Computed values

HfZr3C (Pm-3m), on the lattice of HfZr3O by PBEsol → average DOS within approximately ±0.2 eV of the Fermi level 1.027 states/eV per atom
Ti3In2Al (P4/mmm) by AM05 → average DOS within approximately ±0.2 eV of the Fermi level 0.972 states/eV per atom
Cu3Ir4Sn2 (P-3m1) by r²SCAN+SOC → average DOS within approximately ±0.2 eV of the Fermi level 0.557 states/eV per atom
Sr2Rh3Zn (R-3m) by r2SCAN → average DOS within approximately ±0.2 eV of the Fermi level 0.767 states/eV per atom, intraband plasma frequency ω_p (isotropic average) 3.095 eV, intraband plasma frequency ω_p (E ∥ ab) 3.567 eV, Drude plasma energy ħω_p along the c axis 1.814 eV, direction-averaged resistivity scaling figure of merit (ρ_0λ) 21.80 10⁻¹⁶ Ω m², (ρλ)_ab 16.74 10⁻¹⁶ Ω m²